First-principles data

| Formula | Case | Functional | Remark | Result |
|---|---|---|---|---|
| bare Mo(110) slab | O atom (bonded to C, and to Mo of the surface; one of 2 alike) of intact adsorbed dicobalt hexacarbonyl tert-butylacetylene, coverage 0.65 per nm² | PBEsol ΔSCF on r2SCAN+rVV10 geometries | its lab check passed, but had no case like this; partly dissociated, with a bond stretched by over 18% | core-level O 1s binding energy (from the Fermi level, calibrated to one measured line) 530.88 eV |
| a-In-Zn-O (cation ratio In:Zn = 1:5) | Zn atom (bonded to 4 O; 2.35 Å from the defect) at an O vacancy holding one H (charge -1; as H on metal; the missing O was bonded to 1 In and 3 Zn; nearest metals Zn at 1.9 Å, Zn at 2.0 Å, Zn at 2.1 Å, In at 2.6 Å and Zn at 3.1 Å) | DFT (r2SCAN) | such values missed their lab check; a learned potential made the glass; metals trap two of the electrons, and in HSE06 such forms are almost never as stable as charge +1 | quadrupole coupling C_Q of ⁶⁷Zn 29.6 MHz; field-gradient asymmetry η 0.60 |